{"compound": "VNbMo4", "space_group": "#164", "method": "r²SCAN", "remark": "doubtful", "density of states within about 0.2 eV of the Fermi level [states/eV per atom]": 0.487}
{"compound": "IrRhZnSn", "space_group": "#216", "system": "fixed IrRhZnGa cell", "method": "GGA-PBEsol", "density of states within about 0.2 eV of the Fermi level [states/eV per atom]": 0.471, "mean Fermi velocity [10⁵ m/s]": 4.256, "Drude plasma energy (mean over directions) [eV]": 5.365, "resistivity times mean free path, ρλ (mean over directions) [10⁻¹⁶ Ω m²]": 13.39}
{"compound": "B8 aluminum monophosphide", "system": "external pressure of 8 GPa", "method": "HSE", "density of states within about 0.2 eV of the Fermi level [states/eV per atom]": 0.090}
{"compound": "ZrNbSiC", "space_group": "P-6m2", "method": "GGA-PBEsol", "density of states within about 0.2 eV of the Fermi level [states/eV per atom]": 0.502, "shear modulus (Hill average) [GPa]": 76.07, "Young's modulus (Hill average) [GPa]": 201.3, "elastic constant C11 [GPa]": 237.2, "elastic constant C12 [GPa]": 159.1, "elastic constant C13 [GPa]": 157.9}
{"compound": "Li5Cu", "space_group": "#123", "system": "fixed Ag5Cu cell", "method": "HSE", "density of states within about 0.2 eV of the Fermi level [states/eV per atom]": 0.365}
{"compound": "ZrAg5", "space_group": "#123", "method": "rev-vdW-DF2", "density of states within about 0.2 eV of the Fermi level [states/eV per atom]": 0.480}
{"compound": "Ca2CuO4", "space_group": "#139", "system": "fixed Sr2CuO4 cell", "method": "HSE", "density of states within about 0.2 eV of the Fermi level [states/eV per atom]": 0.100}
{"compound": "VTi2SiC4", "space_group": "#156", "system": "-0.5% axial strain in the [11-20] direction", "method": "HSE", "density of states within about 0.2 eV of the Fermi level [states/eV per atom]": 0.198, "energy relative to the unstrained cell [meV/atom]": 0.247, "uniaxial stress, positive in tension [GPa]": -1.330}
{"compound": "Lu3Al", "space_group": "#221", "method": "HSE12s", "density of states within about 0.2 eV of the Fermi level [states/eV per atom]": 0.675, "mean Fermi velocity [10⁵ m/s]": 4.987}
{"compound": "Nb2CuCS2", "space_group": "#156", "method": "GGA-PBEsol", "density of states within about 0.2 eV of the Fermi level [states/eV per atom]": 0.279}
{"compound": "LaAg3Al2", "space_group": "#191", "method": "HSE", "density of states within about 0.2 eV of the Fermi level [states/eV per atom]": 0.473}
{"compound": "Ta2WRu3", "space_group": "#38", "method": "HSE", "density of states within about 0.2 eV of the Fermi level [states/eV per atom]": 0.579}
{"compound": "VAu4", "space_group": "#139", "method": "rSCAN", "density of states within about 0.2 eV of the Fermi level [states/eV per atom]": 0.626}
{"compound": "Ga3AlAs3Bi", "space_group": "#160", "method": "LDA", "density of states within about 0.2 eV of the Fermi level [states/eV per atom]": 0.065}
{"compound": "ZrTi2Te6", "space_group": "#162", "method": "r²SCAN+rVV10", "density of states within about 0.2 eV of the Fermi level [states/eV per atom]": 0.396}
{"compound": "NbMo2Se2Te4", "space_group": "P3m1", "system": "at 4.5 GPa", "method": "LDA", "density of states within about 0.2 eV of the Fermi level [states/eV per atom]": 0.400}